Calculated properties

Formula, Space group, Functional, Energy of formation [eV per atom], experiment
orthorhombic CsNbSe₃, Cmc2₁, r2SCAN+rVV10, -1.17, -
rhombohedral Re₃N, R3m, r2SCAN meta-GGA, 0.01, -
orthorhombic PdCd₂, Pnma, r2SCAN meta-GGA, -0.33, -
rhombohedral CaAl₂O(BO₃)₂, R32, GGA-PBEsol, -2.87, -
hexagonal Ba₂Mo₃As₃, P6̄m2, r2SCAN+rVV10, -0.80, -
Hg2SnF6, I4/mmm, r2SCAN meta-GGA, -1.84, -
hexagonal HoGaO₃, P6₃cm, r2SCAN meta-GGA, -3.04, -
tetragonal ZnBe₂I₄Br₂, I4̄2d, r2SCAN+rVV10, -0.80, -
Li4BeAl3, P-4m2, r2SCAN meta-GGA, -0.12, -
K2GeTe3, C2/m, r2SCAN+rVV10, -0.72, -
LiZnPS4, I-4, optB86b-vdW, -0.69, -
low-cristobalite AlPO₄, C222₁, r2SCAN meta-GGA, -2.85, "AlPO4 (berlinite, hexagonal, P3121): formation enthalpy = -1734 kJ/mol, or -2.995 eV/atom (298 K)"